{"formula": "LiNbO2", "sg": "P63/mmc", "case": "(11-20) surface, 5.7 Å film", "xc": "r2SCAN+D3(BJ)-ATM", "remark": "doubtful: it includes the strain energy of another functional's geometry", "surface energy [J m⁻²]": 2.57}
{"formula": "Sn2Ge5Si5", "sg": "P3m1", "case": "neutral Ge vacancy (site 5 of 5), 36-atom cell", "xc": "HSE06", "remark": "doubtful: the moment doesn't fit the electron count, so bands are partly filled on this k-mesh", "calculated highest occupied to lowest unoccupied eigenvalue gap [eV]": 0.000, "total spin moment ms of the cell [Bohr magnetons]": 0.998, "maximum site-projected spin moment [Bohr magnetons]": 0.064}
{"formula": "PtSe2", "case": "Hf substituting for Pt in a sheet, 1 in 12", "xc": "HSE06", "calculated widest gap in the density of states around EF [eV]": 1.745, "calculated highest occupied to lowest unoccupied eigenvalue gap [eV]": 1.745}
{"formula": "MgZn2O3", "sg": "R3", "case": "neutral Mg vacancy (site 2 of 2), 24-atom cell", "xc": "PBEsol", "remark": "doubtful: the moment doesn't fit the electron count, so bands are partly filled on this k-mesh", "total spin moment ms of the cell [Bohr magnetons]": 1.822, "maximum site-projected spin moment [Bohr magnetons]": 0.297}